Ge1 Pd1 Pt1 Si1 (space group Pm) was studied in DFT (PBE), where its formation energy equals -0.53 eV per atom.